DFT results

[r²SCAN] Ge dangling bond back-bonded to three Ge atoms, plus added OH, near the HfO2/Ge(001) interface, interface 1 (HfO2 on the upper Ge(001) face), 0.4 Å into the Ge (remark: one site in one model; shallow levels aren't counted; a lower structure may be missing; the passivant also bonds to other atoms; includes a wider rearrangement of the stack): stable charge state throughout the Ge band gap = 0.00 e
[r²SCAN] Ge dangling bond (Ge_3≡Ge•) with added H near the GeO2/Ge(110) interface, Ge side of interface 1, d = 0.9 Å (remark: one site in one model; shallow levels aren't counted; a lower structure may be missing): stable charge state throughout the Ge band gap = 0.00 e
[HISS] a Ge dangling bond (backed by three Ge) with N in place of the Ge near the interface of SiO2 on Ge(001), 1.0 Å into the Ge from interface 2 (remark: one site in one model; shallow levels aren't counted): stable charge state throughout the Ge band gap = 0.00 e